PBEsol run on beta-CrPO4 (Cmcm), Sn_{P} center, 16.7% Sn substitution (remark: not the ground state) finished: net spin magnetization integrated over the cell = 17 Bohr magnetons, highest spin moment of any atom = 2.750 Bohr magnetons
AM05 run on CaBe2CS (P3m1), P substituting for S, under +1.2% of biaxial strain in the (0001) plane (on the ordered crystal's own axes), 1 in 6 (remark: doubtful) finished: net spin magnetization integrated over the cell = 0.000 Bohr magnetons, highest spin moment of any atom = 0.000 Bohr magnetons
r2SCAN run on In6As5Sb (P3m1), Cd_{In} center (site 2 of 6), 16.7% Cd substitution (remark: doubtful) finished: net spin magnetization integrated over the cell = 0.004 Bohr magnetons, highest spin moment of any atom = 0.002 Bohr magnetons
SCAN run on Mo2S3Se (P-3m1), P_{S} center (site 1 of 3), substituted fraction x = 1/18 (remark: doubtful) finished: net spin magnetization integrated over the cell = 0.223 Bohr magnetons, highest spin moment of any atom = 0.039 Bohr magnetons
LDA run on Sr2H3I (P-3m1), Cu_{i}^{×} center, cell size N_atoms = 24 (remark: doubtful) finished: net spin magnetization integrated over the cell = 0.000 Bohr magnetons, highest spin moment of any atom = 0.000 Bohr magnetons
r2SCAN+D3(BJ) run on GeAsSe, Al_{Ge} center (site 2 of 2) in a sheet, substituted fraction x = 1/8 finished: net spin magnetization integrated over the cell = 1 Bohr magnetons, highest spin moment of any atom = 0.065 Bohr magnetons
PBEsol run on Mg2ZnO3 (I4/mmm), N substituting for O (next to 2 Mg and 4 Zn), under +0.75% of biaxial strain in the (001) plane, 6.67% N (remark: doubtful) finished: net spin magnetization integrated over the cell = 0.999 Bohr magnetons
PBE run on BaB2S4 (Cc), B_{S}^{×} center (site 1 of 4), cell size N_atoms = 28 finished: net spin magnetization integrated over the cell = 1 Bohr magnetons, highest spin moment of any atom = 0.105 Bohr magnetons
PBE run on zinc-blende InSb, Va_{Sb}^{×} center, cell size N_atoms = 32 (remark: doubtful) finished: net spin magnetization integrated over the cell = 0.222 Bohr magnetons, highest spin moment of any atom = 0.018 Bohr magnetons
r2SCAN run on Ba2CoO4 (Pnma), neutral O vacancy (5-fold site), 28-atom cell (remark: not the ground state) finished: net spin magnetization integrated over the cell = 18 Bohr magnetons, highest spin moment of any atom = 2.859 Bohr magnetons
r2SCAN run on half-Heusler CoTiSb (F-43m), Va_{Ti}^{×} center, cell size N_atoms = 24 (remark: doubtful) finished: net spin magnetization integrated over the cell = 2 Bohr magnetons
PBEsol run on GeSSe (C2), Ga_{Ge} center, substituted fraction x = 1/12 (remark: doubtful: the moment doesn't fit the electron count, so bands are partly filled on this k-mesh) finished: net spin magnetization integrated over the cell = 0.656 Bohr magnetons, highest spin moment of any atom = 0.058 Bohr magnetons
PBEsol run on SnGeSi8 (R3m), Ga substituting for Sn, 1 in 4 (remark: doubtful: the moment doesn't fit the electron count, so bands are partly filled on this k-mesh) finished: net spin magnetization integrated over the cell = 0.555 Bohr magnetons, highest spin moment of any atom = 0.035 Bohr magnetons
HSE03 run on Al3In2As5 (Cm), Va_{In}^{×} center, cell size N_atoms = 30 (remark: doubtful) finished: net spin magnetization integrated over the cell = 0.000 Bohr magnetons, highest spin moment of any atom = 0.000 Bohr magnetons
PBE run on In4Ga2As5Sb (P3m1), neutral Sb-on-Ga antisite (next to 4 As), 36-atom cell (remark: doubtful) finished: net spin magnetization integrated over the cell = 0.222 Bohr magnetons, highest spin moment of any atom = 0.030 Bohr magnetons
PBEsol run on NbTaLi2O6 (R3), W_{Ta} center, substituted fraction x = 1/4 (remark: doubtful) finished: net spin magnetization integrated over the cell = 0.331 Bohr magnetons, highest spin moment of any atom = 0.142 Bohr magnetons
LDA run on NiSi3P4 (I-42m), Ni_{Si}^{×} center (site 2 of 2), cell size N_atoms = 32 (remark: doubtful) finished: net spin magnetization integrated over the cell = 0.467 Bohr magnetons, highest spin moment of any atom = 0.075 Bohr magnetons
vdW-DF-C09 run on Y2CsCAs (P4mm), P_{C} center, substituted fraction x = 1/6 (remark: doubtful) finished: net spin magnetization integrated over the cell = 0.245 Bohr magnetons, highest spin moment of any atom = 0.040 Bohr magnetons
LDA run on Zr2SrBaO6 (I-42m), Ta_{Zr} center, substituted fraction x = 1/8 (remark: doubtful) finished: net spin magnetization integrated over the cell = 0.002 Bohr magnetons, highest spin moment of any atom = 0.000 Bohr magnetons
PBE run on NbSbO5 (Cc), neutral Nb vacancy, 28-atom cell finished: net spin magnetization integrated over the cell = 5 Bohr magnetons
PBEsol run on Al2SbAs (P-4m2), Va_{As}^{×} center, cell size N_atoms = 32 (remark: doubtful) finished: net spin magnetization integrated over the cell = 0.223 Bohr magnetons, highest spin moment of any atom = 0.007 Bohr magnetons
LAK run on WMoSe3Te (P3m1), neutral W vacancy, 24-atom cell (remark: doubtful: the moment doesn't fit the electron count, so bands are partly filled on this k-mesh) finished: net spin magnetization integrated over the cell = 1.875 Bohr magnetons, highest spin moment of any atom = 0.370 Bohr magnetons
PBEsol run on Na7Al3O8 (P-1), neutral Al vacancy (site 1 of 3), 36-atom cell finished: net spin magnetization integrated over the cell = 3 Bohr magnetons, highest spin moment of any atom = 0.792 Bohr magnetons
LDA run on 3C-SiC (F-43m), In substituting for Si, 1 in 16 (remark: doubtful) finished: net spin magnetization integrated over the cell = 0.000 Bohr magnetons, highest spin moment of any atom = 0.000 Bohr magnetons